Calculations on S-doped Ag Σ5 (210)[001] symmetric tilt grain boundary (fcc) (one solute atom per 0.75 nm²) with DFT (r2SCAN) (remark: not checked against measurements) yield a FS segregation energy with the solute staying at the site exposed by cleavage, substitutional site in bulk Ag as zero (negative = bound) of -1.24 eV.